{"formula": "TiNbPd2", "sg": "No. 47", "xc": "r2SCAN", "plasma frequency [eV]": 4.89, "vF,rms [×10⁵ m/s]": 4.47, "ρλ [×10⁻¹⁶ Ω m²]": 9.83, "lowest plasma frequency ωp [eV]": 3.54, "maximum plasma frequency [eV]": 5.67, "ρ0λ along the best axis [×10⁻¹⁶ Ω m²]": 7.34}
{"formula": "La4Cu4O4SeS3", "sg": "P4mm", "xc": "r2SCAN", "Pugh ratio (K/G)": 2.06, "longitudinal sound velocity [km s⁻¹]": 4.78, "transverse speed of sound [km s⁻¹]": 2.59, "Debye velocity [km s⁻¹]": 2.89, "Debye temperature θD [K]": 334, "minimum lattice thermal conductivity κ_min [W/(m·K)]": 0.83}